DFT results

At the r2SCAN+rVV10 level, the etch step (*O)3SiF + HF(g) → (*O)2SiF2 + *OH (HF breaking the Si-O back bond, with a neighbouring group of the surface as the proton's relay) on α-SiO₂ (quartz) (10-10) with 7.6 vicinal Si–OH per nm² (1.31 nm² cell) shows a Si-F distance at the transition state (a bond that the reaction forms) of 1.88 Å, a transition-state O-H distance, shorter of the two bonds made of 1.03 Å, an O-H bond length at the saddle point, longer of two new bonds of 1.78 Å, a scissile F–H bond length in the transition structure of 1.56 Å, a scissile O–H bond length in the transition structure of 1.00 Å and a scissile Si–O bond length in the transition structure of 1.70 Å.